compound  space group  theory  remark  total magnetic moment per atom [μB per atom]
Ho3RuC4  Immm  DFT-r2SCAN  4f moments left out  0.0